Q: What does DFT-r2SCAN give for LaPd2Au3 (space group Imm2)?
A: The mean imaginary part of the interband dielectric function from 800 to 2500 nm is 28.